Formula & Symmetry & Method & Formation energy [eV per atom] \\
\hline
KOsCl6 & R-3 & r2SCAN+rVV10 & -1.14 \\
Mn3Pd12As & P4/mmm & DFT (r2SCAN) & -0.33 \\